Computed values

## a shorted capacitor of polar (Pca21) Hf0.5Zr0.5O2 (001) between Ti-ended TiN(111) electrodes, 8 cation planes thick, ordered alloy, rock-salt TiN strained to fit the film, abrupt single-domain model, polarization counted from cubic fluorite, with 1/2 O removed and 1/2 F added for each outermost cation at its top interface
TASK on r2SCAN+rVV10 geometries results
remark: not checked against measurements; such voltages were far off in lab checks, mostly with the wrong sign
built-in bias Vbi (TE minus BE electron barrier, D = 0): 0.22 V

## ferroelectric Pca2_1 Hf0.5Zr0.5O2(111) film sandwiched between Ru(0001) electrodes under short-circuit conditions, 6 cation planes thick, ordered alloy, hcp Ru strained to fit the film, abrupt single-domain model, polarization counted from cubic fluorite, with Nb in place of the metal of the electrode's first plane at its top interface
r2SCAN+rVV10 results
remark: not checked against measurements; such voltages were far off in lab checks, mostly with the wrong sign
built-in bias Vbi (TE minus BE electron barrier, D = 0): -0.72 V

## ferroelectric Pca2_1 Hf0.5Zr0.5O2(001) film sandwiched between W(110) electrodes under short-circuit conditions, 8 cation planes thick, ordered alloy, bcc W strained to fit the film, abrupt single-domain model, polarization counted from cubic fluorite, with 1 O added for each outermost cation at its top interface
TASK on r2SCAN+rVV10 geometries results
remark: not checked against measurements; such voltages were far off in lab checks, mostly with the wrong sign
built-in bias Vbi (TE minus BE electron barrier, D = 0): 0.01 V

## (001)-oriented polar orthorhombic Hf0.5Zr0.5O2 (space group Pca2_1) between short-circuited oxygen-terminated RuO2(100) electrodes, 8 cation planes thick, ordered alloy, rutile RuO2 strained to fit the film, abrupt single-domain model, polarization counted from cubic fluorite, with 1 O removed for each outermost cation at its top interface
RPBE on r2SCAN+rVV10 geometries results
remark: not checked against measurements; an electrode reconstructed; sensitive to spin; such voltages were far off in lab checks, mostly with the wrong sign
built-in bias Vbi (TE minus BE electron barrier, D = 0): -0.41 V

## wurtzite Al0.67Sc0.33N(0001) film sandwiched between Ti-terminated TiN(111) electrodes under short-circuit conditions, 8 cation planes thick, ordered alloy with zigzag chains of the rarer cation, rock-salt TiN strained to fit the film, abrupt single-domain model, with Nb in place of the metal of the electrode's first plane at its top interface
r2SCAN+rVV10 results
remark: not checked against measurements; the electrode is strained by up to 5.6%; such voltages were far off in lab checks, mostly with the wrong sign
built-in bias Vbi (TE minus BE electron barrier, D = 0): -0.04 V

## short-circuited Ru(0001)/wurtzite AlN(0001)/Ru(0001) capacitor, 8 cation planes thick, hcp Ru strained to fit the film, abrupt single-domain model, with 1/3 N added for each outermost cation at its top interface
TASK on r2SCAN+rVV10 geometries results
remark: not checked against measurements; such voltages were far off in lab checks, mostly with the wrong sign
built-in bias Vbi (TE minus BE electron barrier, D = 0): -0.45 V